* delafossite LaCuO2 (R-3m), Eu substituting for La, 1 in 8: HSE06 hybrid DFT theoretical HOMO-LUMO gap 2.392 eV, cell spin magnetic moment 6 μ_B, maximum site-projected spin moment 5.999 μ_B
* MgCdSSe (Pmc21), Bi substituting for S, 1 in 8: r2SCANh theoretical HOMO-LUMO gap 1.113 eV, cell spin magnetic moment 1 μ_B, maximum site-projected spin moment 0.342 μ_B
* zinc-blende HgSe (F-43m), Cu substituting for Hg, 1 in 16: DFT-LDA theoretical HOMO-LUMO gap 0.000 eV
* monoclinic InGa₄N₅ (No. 8), V_Ga⁰ defect (site 1 of 4), 30 atoms per supercell: HSE06 hybrid DFT theoretical HOMO-LUMO gap 0.568 eV, cell spin magnetic moment 3 μ_B, maximum site-projected spin moment 0.639 μ_B
* 4H-Ge, Cu_Ge defect (site 2 of 2), 1 in every 32 substituted: GFN1-xTB (tight binding) theoretical HOMO-LUMO gap 0.000 eV
* tetragonal Cu₂ZnSnS₄ (No. 121): EV93 theoretical HOMO-LUMO gap 0.407 eV
* tetragonal MgAl₂Se₄ (No. 121), P_Se defect, 1 in every 20 substituted: HSE06 hybrid DFT theoretical HOMO-LUMO gap 1.760 eV, cell spin magnetic moment 1 μ_B, maximum site-projected spin moment 0.466 μ_B
* Bi2MnNiO6 (P21/c), neutral Mn-on-Ni antisite, 40-atom cell: HSE06 hybrid DFT theoretical HOMO-LUMO gap 0.469 eV, cell spin magnetic moment 23 μ_B, maximum site-projected spin moment 4.078 μ_B
* Pb7S4Se3 (C2/m), P substituting for Se (site 2 of 2), 1 in 9: HSE06 hybrid DFT theoretical HOMO-LUMO gap 0.000 eV
* chalcopyrite ZnGeP2 (I-42d), Rh substituting for Zn, 10% Rh: HSE06 hybrid DFT theoretical HOMO-LUMO gap 0.000 eV
* AgInTe2 (Pna21), Cd substituting for In, 1 in 8: DFT (PBEsol) theoretical HOMO-LUMO gap 0.000 eV
* tetragonal BaMg₂As₂ (No. 139), V_As⁰ defect, 45 atoms per supercell: HSE06 hybrid DFT theoretical HOMO-LUMO gap 0.000 eV
* tetragonal RbNiC₂N₂Br (No. 139), V_Rb⁰ defect, 28 atoms per supercell: DFT (PBEsol) theoretical HOMO-LUMO gap 0.000 eV
* Mg3Cd2ZnTe6 (P-4m2), neutral Cd vacancy, 48-atom cell: DFT (PBEsol) theoretical HOMO-LUMO gap 0.000 eV
* L12 Pd3Sn (Pm-3m), Ga substituting for Sn, 1 in 8: HSE06 hybrid DFT theoretical HOMO-LUMO gap 0.000 eV
* monoclinic CaAl₂O₄ (No. 11), Ti_Ca defect, 1 in every 4 substituted: r2SCAN+D3(BJ)-ATM theoretical HOMO-LUMO gap 2.044 eV
* triclinic SrCaZn₂As₃ (No. 2), Zn_As⁰ defect (7-fold site), 28 atoms per supercell: rev-vdW-DF2 theoretical HOMO-LUMO gap 0.000 eV
* trigonal In₅AlP₂As₄ (No. 156), V_As⁰ defect (site 4 of 4), 48 atoms per supercell: r2SCAN+rVV10 (remark: doubtful: the moment doesn't fit the electron count, so bands are partly filled on this k-mesh) theoretical HOMO-LUMO gap 0.000 eV
* monoclinic UCu₂P₂O₁₀ (No. 12), N_O defect (site 4 of 4), 1 in every 20 substituted: r2SCANh theoretical HOMO-LUMO gap 2.444 eV, cell spin magnetic moment 1 μ_B, maximum site-projected spin moment 0.766 μ_B
* monoclinic In₇NP₆ (No. 8), S_P defect (site 3 of 3), 1 in every 12 substituted: HSE06 hybrid DFT theoretical HOMO-LUMO gap 0.000 eV
* tetragonal La₅AlSe₈ (No. 82): HSE06 hybrid DFT theoretical HOMO-LUMO gap 1.072 eV
* monoclinic Ga₂Al₂AsSb₃ (No. 6), V_Sb⁰ defect (site 6 of 6), 32 atoms per supercell: HSE06 hybrid DFT theoretical HOMO-LUMO gap 0.000 eV
* orthorhombic ZrSnSe₄ (No. 31), Ti_Zr defect, 1 in every 4 substituted: HSE06+D3(BJ) theoretical HOMO-LUMO gap 0.102 eV
* tetragonal NaBa₄CuC₂O₁₀ (No. 121), Oᵢ⁰ defect, 36 atoms per supercell: SCAN+rVV10 theoretical HOMO-LUMO gap 1.516 eV